{"compound": "H/4H-SiC(000-1) at a coverage of one H on every surface C site", "system": "etch step (*Si)3CH + CF3(g) → (*Si)3C• + CHF3(g) (CF3• taking H), supercell cross-section 0.98 nm²", "method": "r²SCAN+rVV10", "remark": "on the hexagonally stacked one of this polytype's two terraces; charges from the smooth valence density", "Bader charge of the reacting H atom at the transition state [e]": 0.15}